{"compound": "Li4NpO5", "space_group": "I4/m", "method": "PBEsol+SOC", "net magnetic moment μ [Bohr magnetons per atom]": 0.1}
{"compound": "MgCu2SiS4", "space_group": "I-42m", "system": "(100) surface, 13.4 Å film", "method": "HSE06", "EA [eV]": 4.2}
{"compound": "InGa5P4As2", "space_group": "Cm", "system": "neutral Ga vacancy (site 3 of 5), 36-atom cell, from the pure elements", "method": "r2SCAN+D3(BJ)-ATM", "remark": "doubtful: it includes the strain energy of another functional's geometry", "defect formation energy [eV]": 4.2}
{"compound": "CaMg4Ir", "space_group": "Pmma", "system": "substitutional Co on the Ir site, 1 in 4", "method": "r2SCAN", "cell length a [angstrom]": 8.654, "unit cell dimension b [angstrom]": 4.228, "c-axis length [angstrom]": 7.507, "⟨d⟩ from the doped site to its 9 NNs [angstrom]": 2.718, "relative change in mean atomic volume [%]": -0.764}
{"compound": "TiV5", "space_group": "Cmmm", "system": "(100) surface, 8.6 Å film", "method": "r2SCAN+D3(BJ)", "average DOS within approximately ±0.2 eV of the Fermi level [states/eV per atom]": 1.538}
{"compound": "Zr3PdZn2", "space_group": "P4/mmm", "system": "neutral Pd vacancy, 24-atom cell", "method": "PBEsol", "average DOS within approximately ±0.4 eV of the Fermi level [states/eV per atom]": 0.808}
{"compound": "LN-type ZnSnO3", "system": "substitutional B on the Zn site, 1 in 8", "method": "r2SCAN", "cell length a [angstrom]": 5.235, "c-axis length [angstrom]": 14.26, "⟨d⟩ from the doped site to its 3 NNs [angstrom]": 1.410, "relative change in mean atomic volume [%]": 0.359}
{"compound": "NaC2O2", "space_group": "P21/c", "system": "neutral Na vacancy, 40-atom cell", "method": "r2SCAN+D4", "net spin magnetic moment per cell [μB]": 0.989, "largest local spin magnetic moment μ_spin [μB]": 0.077}